Computed values

Compound	Space group	Case	measured	Method	Reciprocal of the direction-averaged inverse hole effective mass [m_0]
zinc-blende CdS	F-43m	at 4 GPa	CdS (P63mc) at ambient pressure: hole mass 0.8 m_e (density-of-states)	LDA	0.287
LuYSc2O6	P4/mmm	on the lattice of LuYAl2O6	-	AM05	0.610